Task: estimate the r2SCAN+rVV10 with HSE06 band edges result for bixbyite gadolinium oxide (110) grown on cubic gallium phosphide (110) (remark: 4f levels left out).
Answer: valence band lineup (Gd2O3 measured from GaP) -2.85 eV and conduction band lineup (Gd2O3 measured from GaP) 0.328 eV

Q: What does r2SCAN+rVV10 with HSE06 band edges give for Fm-3m SrS(100) on Fm-3m MgO(100), fit 2?
A: The valence band lineup (SrS measured from MgO) is 1.28 eV and the conduction band lineup (SrS measured from MgO) is -2.00 eV.